DFT results

When a surface Zr atom (bonded to 6 O; 1.4 Å below the adsorbate-free surface's top heavy atom) beside the adsorbed product of the step O-H* + O-Hf(C5H5)(NMe2)2* → (O)2Hf(C5H5)(NMe2)* + HNMe2 (earlier: HfCp(NMe2)3 binds at O-H and loses NMe2 as HNMe2) on hydroxylated monoclinic ZrO2(-111), with 4.5 bridging OH per nm² (coverage 0.75 per nm²) is calculated with r2SCAN ΔSCF on r2SCAN+rVV10 geometries (remark: its lab check passed, but had no case like this; the product may have lower forms; less sure for a transition metal in a compound), the core-level Zr 3d5/2 binding-energy shift (relative to the substrate's own line) is 0.30 eV, the initial-state part of the Zr 3d5/2 shift (relative to the substrate's own line) is 0.23 eV and the final-state (screening) part of the Zr 3d5/2 shift (relative to the substrate's own line) is 0.07 eV.

When a Zr atom (in C6H18N3Zr; bonded to 3 N, and to Si of the surface) of the adsorbed product of the step Si-H* + Zr(NMe2)4 → Si-Zr(NMe2)3* + HNMe2 on hydrogen-passivated Si(100)-2×1 surface with a single H on every dimer atom (0.85 nm⁻² coverage) is calculated with PBEsol ΔSCF on r2SCAN+rVV10 geometries (remark: not checked against measurements; the product may have lower forms; less sure for a transition metal in a compound), the core-level Zr 3d5/2 binding-energy shift (relative to Zr bonded to 4 N in gaseous Zr(NMe2)4) is -0.09 eV.

We ran PBEsol ΔSCF on r2SCAN+rVV10 geometries on a Zr atom (in Cl2H2NZr; bonded to N and 2 Cl, and to 4 N of the surface) of the adsorbed product of the step N-ZrCl3* + NH3 → N-ZrCl2(NH2)* + HCl (earlier: ZrCl4 binds at N-H and loses Cl as HCl) on β-Si3N4(0001) with 6.0 NH2 and 6.0 NH per nm² (coverage 0.67 per nm²) (remark: not checked against measurements; the product may have lower forms; less sure for a transition metal in a compound) and found that its core-level Zr 3d5/2 binding-energy shift (relative to Zr bonded to 4 Cl in gaseous ZrCl4) is -4.38 eV.

When a Zr atom (in C4H13N2Zr; bonded to H and 2 N, and to 2 O of the surface) of the adsorbed product of the step O-Zr(NMe2)3* → O-ZrH(NMe2)2* + MeN=CH2 (earlier: Zr(NMe2)4 binds at O-H and loses NMe2 as HNMe2) on α-cristobalite SiO2(101) with 4.9 single silanols per nm² (coverage 0.61 per nm²) is calculated with HSE06 ΔSCF on r2SCAN+rVV10 geometries (remark: not checked against measurements; the product may have lower forms; less sure for a transition metal in a compound), the core-level Zr 3d5/2 binding-energy shift (relative to Zr bonded to 4 N in gaseous Zr(NMe2)4) is 0.89 eV.